[r2SCAN] low-density non-crystalline InGaZnO4 (mass density 5.53 g/cm³), O atom (bonded to 3 In and 1 Ga; 3.65 Å from the defect) at an O vacancy (charge 0; the missing O was bonded to 3 In and 1 Ga; nearest metals In at 1.5 Å, Ga at 1.8 Å, In at 2.6 Å, In at 2.7 Å and Ga at 3.2 Å) (remark: not checked against measurements; a learned potential made the glass; includes a lasting rearrangement of the glass; with the core hole its sign may differ): initial-state chemical shift of the O 1s binding energy from its mean in the defect-free film = -0.08 eV, initial-state chemical shift of the O 1s XPS binding energy from the same atom's defect-free value = 0.01 eV